Computed values

Formula & Space group & System & Method & Lattice thermal conductivity κL in the a direction [W/m-K] & κ_lat (b axis) [W/m-K] & κL,c [W/m-K] \\
\hline
monoclinic ZrPO4 & Cm & temperature: 300 K & r2SCAN meta-GGA & 5.8 & 7.8 & 4.6 \\